gas-phase reaction Al(CH3CH(CH2)CH3)Cl2 → Al(CH3CH(CH2)CH3)Cl + Cl by r²SCAN-D4//PBE0-D3(BJ) (remark: not checked against measurements) → reaction enthalpy at 298 K 488.0 kJ/mol
pristine Mo(110), reaction Hf(NMe2)4 → C8H23HfN4* + H* (by C-H scission; Hf(NMe2)4 = tetrakis(dimethylamido)hafnium) at a full inhibitor layer of aniline (bound by aniline → C6H6N* + ½ H2; 2.6 per nm²), 1.54 nm² periodic slab model by rev-vdW-DF2//r²SCAN+rVV10 (remark: not checked against measurements; a product has no bond to the surface, and might desorb) → reaction energy (from the separated reactants to the adsorbed products) 0.38 eV
gaseous CrI2, name: chromium diiodide by r²SCAN-D4//ωB97X-D3(BJ) (remark: not checked against measurements; probably a little low, as the bonds to iodine come out too short) → vertical electron affinity 2.59 eV
gas-phase dissociative electron attachment e⁻ + BH(NEt2) → BH⁻ + NEt2 by PBE0-D3(BJ)//ωB97X-D3(BJ) (remark: not checked against measurements) → thermochemical threshold energy at 0 K 4.45 eV
NH2 adsorbed on Si(110), with one H on each top Si atom, coverage 0.80 per nm², intact by ωB97M-V//r²SCAN+rVV10 (remark: not checked against measurements; at best metastable, as a reacted form is lower in r2SCAN+rVV10; a bond of the surface opens) → adsorption energy (negative if bound) -1.41 eV
the reaction Al(CH3)F2* → Al(CH3)F* + F* on Al-terminated γ-TiAl(110) by RPBE//rev-vdW-DF2 → activation barrier from the adsorbed reactant 0.59 eV, energy of the transition state relative to the gas-phase reactant -0.70 eV
quartz-type GeO2, vacancy on the Ge sublattice (V_Ge), charge -2, atom: O with 2 Ge at 1.75 to 1.91 Å, part of the defect by HSE06 ΔSCF on r²SCAN geometries (remark: such values missed their lab check) → core-level O 1s binding-energy shift (relative to the perfect crystal) -2.60 eV
pseudomorphic V on Mo(110) by DFT-PBEsol (remark: the same calculation in r2SCAN+rVV10 missed its lab check on wetting) → energy per atom to add monolayer 1 from the unstrained bulk metal (negative if it wets) -0.18 eV, energy per atom to add monolayer 2 from the unstrained bulk metal -0.09 eV, energy per atom to add monolayer 3 from the unstrained bulk metal -0.03 eV, change in surface energy from the first monolayer, against the bulk metal -0.41 J/m², energy per atom to bury the first monolayer under the substrate's top layer -0.17 eV
isolated neutral Rb–La diatomic system, lowest state identified, atoms colliding head-on, vs. initial relative kinetic energy by scalar-relativistic CCSD(T) (remark: not checked against measurements) → distance of closest approach (at 1 eV) 2.618 Å, distance of closest approach (at 3 eV) 2.331 Å, distance of closest approach (at 10 eV) 1.983 Å, distance of closest approach (at 30 eV) 1.639 Å, distance of closest approach (at 100 eV) 1.279 Å, distance of closest approach (at 300 eV) 0.971 Å
InAs, Pb-for-In substitution (Pb_In) by DD-RSH-CAM (remark: this method missed its lab check) → highest stable charge 1 e, lowest stable charge 0.00 e
one added water molecule (whole or as two hydroxyls) in amorphous In-Ga oxide (In:Ga = 3:1), at a site beside a void where it rests at charge 0 as two hydroxyls, with O bonded to In at 2.17 Å, In at 2.21 Å, In at 2.23 Å, and O bonded to Ga at 1.86 Å, Ga at 2.17 Å, Fermi level at the conduction band minimum, against water vapour by DFT-r2SCAN (remark: a learned potential made the glass; not checked against measurements, and a related check on crystals missed; without dispersion; one site in one model) → formation energy (charge 0) -0.72 eV
alpha-quartz SiO2 [P3221], Au on Si's site by DFT-HSE06 (remark: this charge state isn't settled) → distance from the Au atom to its nearest neighbour, O (charge +2) 1.92 Å, displacement of the Au atom from the lattice site (charge +2) 1.70 Å, distance from the Au atom to its nearest neighbour, O (charge 0) 1.92 Å, displacement of the Au atom from the lattice site (charge 0) 0.20 Å, distance from the Au atom to its nearest neighbour, O (charge -1) 1.94 Å, displacement of the Au atom from the lattice site (charge -1) 0.11 Å
orthorhombic TiSi2 [No. 63], interstitial F atom (F_i), F at its preferred site, with 1 Si and 2 Ti in its coordination shell by DFT-r2SCAN → vibrational energy ħω of F in the fixed host (lowest of three modes) 26 meV, vibrational energy ħω of F in the fixed host (middle of three modes) 48 meV, vibrational energy ħω of F in the fixed host (highest of three modes) 69 meV
ligand substitution in aqueous medium ([Sn(OH)4(H2O)2] + H⁺ + HSO4⁻ ⇄ [Sn(SO4)(OH)2(H2O)3] + H2O), ligand, in any protonation state: sulfate by PBE0-D3(BJ)/SMD//B3LYP-D4 with no outer waters and a literature proton hydration energy (remark: not checked against measurements, and ωB97M-V/SMD's mean absolute error on binding constants is 8.1 log units) → log10 of the equilibrium constant at 25 °C 6.2
monoclinic HfO2 [No. 14], complex formed by interstitial O and interstitial O (O_i–O_i), charge -1, spin 1/2, about C1 symmetry, nucleus: Hf with 7 O at 2.05 to 2.25 Å, 3.02 Å from the atom with the most spin by r²SCAN on HSE06 geometries (remark: this charge is never the stable one) → net spin on the atom (in its Voronoi cell) -0.009 electrons
Al(CH3)Cl* → Al(CH3)* + Cl* on Rh(111) by harmonic transition-state theory on rev-vdW-DF2 (remark: this method missed its lab check on barriers; the saddle is mainly another motion than the bond's breaking) → log10 of the forward rate constant in s⁻¹ (200 °C) 10.9, log10 of the forward rate constant in s⁻¹ (300 °C) 11.2, log10 of the forward rate constant in s⁻¹ (400 °C) 11.3, log10 of the backward rate constant in s⁻¹ (300 °C, per site at unit coverages) 9.7